| formula | symmetry | case | lab value | theory | calculated band gap [eV] |
|---|---|---|---|---|---|
| NbS2 | P-3m1 | +2% biaxial strain in the (0001) plane | unstrained NbS2 (2H, P63/mmc): band gap 0 eV (a metal, no gap) | DFT (LDA) | 0.0 |